Computed values

Ge dangling bond back-bonded to two Ge and one O near the HfO₂/Ge(001) interface, 0.4 Å into the Ge from interface 2, the lower (001) face of Ge against HfO2, total charge 0, reaction: Ge-H + H′2 → Ge-H′ + HH′
functional: r2SCAN
remark: one path at one site in one model; an end point may not be fully relaxed; more than one step, with one saddle converged; not checked against measurements
energy at the top of the reaction barrier, taking the isolated uncharged passivated site plus H₂ in vacuum as zero: 1.18 eV

an O dangling bond (backed by three Hf) near the interface of amorphous HfO2 on monolayer MoS2, 1.4 Å into the amorphous HfO2 from interface 2, total charge 0, reaction: O-H + H′2 → O-H′ + HH′
functional: r2SCAN+rVV10
remark: one path at one site in one model; more than one step, with one saddle converged; not checked against measurements
energy at the top of the reaction barrier, taking the isolated uncharged passivated site plus H₂ in vacuum as zero: 1.32 eV

•Ga≡N3 defect near the interface of SiO₂ on polar-face GaN, 0.7 Å into the GaN from interface 1, the Ga face, (0001), of GaN against SiO2, total charge 0, reaction: among the atoms of Ga-H + H′2, a step that breaks Ga-O, Ga-H and H-H and forms Ga-H and H-H
functional: HISS
remark: one path at one site in one model; a more direct path may be much lower; not checked against measurements
energy at the top of the reaction barrier, taking the isolated uncharged passivated site plus H₂ in vacuum as zero: 0.97 eV